Simulation summary

We ran r2SCAN+U on HfNiCuO<sub>4</sub> in P4<sub>1</sub>22 and found that its density is 7.63 g/cm^3 and its energy relative to the most stable decomposition products is 162 meV atom⁻¹. When V<sub>3</sub>Ti<sub>2</sub>P<sub>5</sub> in P6<sub>3</sub>/mmc is calculated with r2SCAN+rVV10, the density is 4.54 g/cm^3, the energy relative to the most stable decomposition products is 44 meV atom⁻¹, the atomization energy per atom is 5.29 eV per atom and the N(E<sub>F</sub>) is 0.55 per eV per atom. We ran r2SCAN+rVV10 on AuS in C2/m (no spin) and found that its density is 9.08 g/cm^3, its atomization energy per atom is 3.49 eV per atom and its N(E<sub>F</sub>) is 0.058 per eV per atom. We ran r2SCAN on GaYO<sub>2</sub> in P-3m1 and found that its density is 4.79 g/cm^3, its energy relative to the most stable decomposition products is 302 meV atom⁻¹, its atomization energy per atom is 5.73 eV per atom and its N(E<sub>F</sub>) is 0.17 per eV per atom. We ran r2SCAN+rVV10 on Bi<sub>4</sub>Sn<sub>2</sub>GaAg in Cm and found that its density is 8.44 g/cm^3, its energy relative to the most stable decomposition products is 22 meV atom⁻¹, its atomization energy per atom is 2.90 eV per atom and its N(E<sub>F</sub>) is 0.13 per eV per atom. We ran r2SCAN+rVV10 on HfGaAuO<sub>3</sub> in P2<sub>1</sub>/c and found that its density is 10.36 g/cm^3, its energy relative to the most stable decomposition products is 80 meV atom⁻¹ and its atomization energy per atom is 6.15 eV per atom. When L12 PbPd<sub>3</sub> is calculated with PBEsol, the density is 13.29 g/cm^3 and the N(E<sub>F</sub>) is 0.20 per eV per atom. When PbPd3 (Pm-3m) is measured, the density is 13.32 g/cm³ (zvyagintsevite). We ran r2SCAN+U on MnAlO<sub>5</sub>B in Cmc2<sub>1</sub> and found that its density is 3.96 g/cm^3 and its energy relative to the most stable decomposition products is 105 meV atom⁻¹.